Computed values

C6H4O2NCl (P-1) was studied in r2SCAN+rVV10, where its absolute value of the nuclear quadrupole coupling constant of chlorine equals 72.7 MHz and its position of the highest-frequency peak in the chlorine NQR spectrum equals 36.6 MHz.